DFT results

Task: estimate the DFT-r2SCAN result for Sb3Sc4 (space group I-43d, No. 220).
Answer: Curie temperature 454 K

Task: estimate the r2SCAN + spin-orbit coupling result for NiP4V3 (space group Pm, No. 6).
Answer: nickel orbital moment m_orb for the [1 0 −0.04] spin direction 0.006 μB

Task: estimate the r2SCAN+rVV10 with HSE06 band edges result for Mn_Zn in Se3TeZn4 (space group R3m, No. 160) (site 3a at 0 0 0.49, in the growth that favours it most).
Answer: formation energy with the Fermi level at midgap 0.10 eV

Task: estimate the r2SCAN+rVV10 with HSE06 band edges result for Fm-3m Cu(111) on Pnma LaAsTe(101) (remark: this method failed a lab check: a barrier's change between two metals on one substrate).
Answer: Schottky barrier Φp 0.28 eV

Task: estimate the HSE06 + spin-orbit coupling result for holes in CsAlF4·2H2O (space group C2/c) (remark: The holes are so heavy that they may hop rather than move in bands, which the calculation assumes).
Answer: thermoelectric power at 600 K and a carrier density of 1e+18 cm⁻³ 820 μV/K, thermoelectric power at 600 K and a carrier density of 1e+19 cm⁻³ 622 μV/K, thermoelectric power at 600 K and a carrier density of 1e+20 cm⁻³ 424 μV/K and thermoelectric power at 600 K and a carrier density of 1e+21 cm⁻³ 225 μV/K

Task: estimate the r2SCAN+U result for Ag2MnTeO6 (space group R3) (at 300 K).
Answer: phonon frequency below which 50% of the heat is carried for a grain size of 100 nm 112 1/cm and phonon frequency below which 90% of the heat is carried for a grain size of 100 nm 323 1/cm

Q: What does r2SCAN with HSE06 band edges give for O_i in thortveitite-type yttrium pyrosilicate (in the growth that favours it most) (remark: further charges may be stable)?
A: The defect formation energy ΔHD,q (q = +2, EF = EV) is -0.51 eV, the defect formation energy ΔHD,q (q = +1, EF = EV) is 1.40 eV, the defect formation energy ΔHD,q (q = 0, EF = EV) is 2.60 eV, the defect formation energy ΔHD,q (q = -1, EF = EV) is 5.37 eV and the defect formation energy ΔHD,q (q = -2, EF = EV) is 7.95 eV.

Q: What does DFT-r2SCAN give for ML WSe2 covered by Al0.7Y0.3O1.5 (remark: a learned potential made the glass; this method failed its lab check)?
A: The density of the insulating layer is 3.710 g/cm³ and the ε_inf (insulator) is 3.046.

Q: What does DFT-r2SCAN give for the 197Au Mössbauer spectrum of AuEu2In4Pd (space group Amm2, No. 38)?
A: The quadrupole splitting (QS) at the Au site is -0.90 mm/s, the principal EFG component Vzz at the Au site is -8.39 ×10²¹ V/m² and the asymmetry parameter of the electric field gradient at Au is 0.27.

Q: What does HSE06 + spin-orbit coupling give for SrAgScS3 (space group P21/m)?
A: The undoped Seebeck coefficient along the best-conducting direction at 900 K is 0 μV/K.

Q: What does r2SCAN + spin-orbit coupling give for CrNi12Al3 (space group P4/mmm)?
A: The magnetocrystalline anisotropy constant is -0.026 MJ/m³ and the MCA energy is -0.028 meV per magnetic atom.

Task: estimate the DFT-r2SCAN result for the 193Ir Mössbauer spectrum of In3Ir2Y2 (space group C2/m, No. 12).
Answer: quadrupole splitting (QS) at the Ir site 1.93 mm/s, principal EFG component Vzz at the Ir site 12.3 ×10²¹ V/m² and asymmetry parameter of the electric field gradient at Ir 0.34

Q: What does r2SCAN+rVV10 give for a CsH(100)/B4C(010) stack?
A: The interfacial work of separation is 0.58 J/m2, the minimum atom–atom distance between film and substrate is 1.21 Å and the dipole potential step across the interface is -2.04 eV.

Task: estimate the r2SCAN with HSE06 band edges result for In_i in In2TiO5 (indium titanate) (space group Pnma, No. 62) (in the growth that favours it most) (remark: further charges may be stable).
Answer: formation energy with the Fermi level at midgap -0.44 eV

Q: What does DFT-r2SCAN give for the 197Au Mössbauer spectrum of Pt4AuZn5 (space group P4/mmm)?
A: The quadrupole splitting (QS) at the Au site is 1.15 mm/s, the principal EFG component Vzz at the Au site is 10.9 ×10²¹ V/m² and the asymmetry parameter of the electric field gradient at Au is 0.00.

Task: estimate the r2SCAN with HSE06 band edges result for Co_In in calcium ferrite-type strontium indate (site 4c at 0.08 0.25 0.89) (remark: further charges may be stable).
Answer: (-1/0) acceptor level below the conduction band 0.74 eV